Compound; Space group; Method; Spin Hall conductivity in r2SCAN [ħ/e S/cm]; Spin Hall conductivity in r2SCAN with the spin along its own flow [ħ/e S/cm]
Ir3Ge2; P-3m1; r²SCAN, intrinsic part, bands filled at 300 K; 101; 103
Pd4Au3Pb; P4/mmm; r²SCAN, intrinsic part, bands filled at 300 K; 286; 91
HfTa2C2; R-3m; r²SCAN, intrinsic part, bands filled at 300 K; -841; 22
Ti2WTl; Fm-3m; r²SCAN, intrinsic part, bands filled at 300 K; 278; 0
Li2NiOsIr4; Pmm2; r²SCAN, intrinsic part, bands filled at 300 K; 292; 271
Pt3In2Se2; R-3m; r²SCAN, intrinsic part, bands filled at 300 K; 501; 552
HfWTe; P4/nmm; r²SCAN, intrinsic part, bands filled at 300 K; -51; 106
Pt5SbSe3; Pc; r²SCAN, intrinsic part, bands filled at 300 K; 254; 345